Ba2Cu4Sn3Bi (space group P-4m2), +2% biaxial strain in the (100) plane
functional: DFT-HSE06
energy relative to the unstrained structure: 5.718 meV per atom
mean biaxial stress (tension positive): 1.811 GPa